Q: What does PBEsol give for intermetallic Ti2ZnIn(211) (P4/mmm, no. 123)?
A: The specific surface energy is 1.83 J/m².

Task: estimate the r2SCAN result for magnesium cobaltite(100) (Fd-3m, no. 227) (no spin) (remark: may be polar).
Answer: specific surface energy 2.18 J/m²

Task: estimate the r2SCAN result for the (312) surface of Sc3IrSi3 (Pnma).
Answer: specific surface energy 1.70 J/m²

Q: What does r2SCAN+rVV10 give for Bi3Cu2Sb3O14(0001) (R-3m, no. 166)?
A: The specific surface energy is 1.20 J/m².

Task: estimate the r2SCAN result for the (211) surface of strontium copper nitride Sr2CuN2 (I4/mmm, no. 139).
Answer: specific surface energy 0.82 J/m²

Task: estimate the r2SCAN+rVV10 result for the (331) surface of half-Heusler ScNiBi (F-43m) (no spin) (remark: may be polar).
Answer: specific surface energy 1.66 J/m²

Task: estimate the r2SCAN result for the (10-17) surface of scandium zirconium nitride Sc3Zr2N4 (R-3m, no. 166).
Answer: specific surface energy 1.59 J/m²

Q: What does r2SCAN give for the (110) surface of Sc4Zn (I4/mmm)?
A: The specific surface energy is 1.24 J/m².

Task: estimate the PBEsol result for intermetallic ScNi(211) (Pm-3m, no. 221) (no spin).
Answer: specific surface energy 1.65 J/m²

Task: estimate the r2SCAN result for antifluorite dirubidium telluride(111) (Fm-3m, no. 225).
Answer: specific surface energy 0.14 J/m²

Task: estimate the r2SCAN result for La5AlSi2O13(010) (Pm, no. 6).
Answer: specific surface energy 0.97 J/m²

Q: What does r2SCAN give for C15b CaMgNi4(100)?
A: The specific surface energy is 1.55 J/m².